First-principles data

orthorhombic TiVMo2N2 (space group Imm2) by DFT (PBEsol) => lowest optical phonon at the zone centre (negative if imaginary) 171.4 cm⁻¹, electron-phonon coupling constant λ 0.501, electrons' mean free path at 300 K 3.790 nm
cubic InGe (space group Fd-3m) by PET-OMAD-S (machine-learned potential) => volume 21.8 Å³/atom
MnFe3Al6 (space group Amm2) by AM05 (remark: doubtful: it includes the strain energy of another functional's geometry) => formation energy -0.33 eV/atom
tetragonal LaYSb2B2N2 (space group P4mm) by DFT (PBEsol) => formation energy -0.41 eV/atom